Computed values

Formula	Space group	System	Theory	Remark	Result	observed
rhombohedral bismuth triiodide	-	-	PBEsol+D3(BJ)	-	calculated band gap 2.29 eV	band gap = 1.78 eV (rhombohedral, indirect)
Ga2AlP3	Imm2	-	HSE06@PBE	-	calculated smallest direct gap 2.693 eV	-
ordered Sn0.5Ge0.5O2	Cmmm	(010) face, 6.6 Å slab	HSE06@PBE	-	calculated band gap 2.66 eV	-
ordered MoS0.5Se1.5	P3m1	phosphorus atom occupying a sulfur lattice site, substitution level 1/4	r²SCAN+D3(BJ)	-	lattice constant a 3.282 Å; lattice constant c 12.62 Å; mean distance from the doped site to its 3 nearest neighbours 2.406 Å; change in volume per atom -0.758 %	-
O4SbV	I-4m2	(100) face, 3.9 Å slab	DFT-r2SCAN	-	ionization energy 7.03 eV	-
hexagonal close-packed nickel	-	(0001) face, 4.0 Å slab	DFT-PBEsol	-	work function 5.19 eV	Ni (fcc, Fm-3m): work function = 5 eV (photoelectric)
Mo4Nb3	C2/m	(001) face, 7.1 Å slab	MACE-MPA-0 (machine-learned potential)	-	surface energy 2.79 J/m2	-
InGaS2	P-6m2	neutral H interstitial, 32-atom cell	DFT (LDA)	doubtful	net spin moment of the cell 0.334 μB; largest spin moment on one atom 0.053 μB	-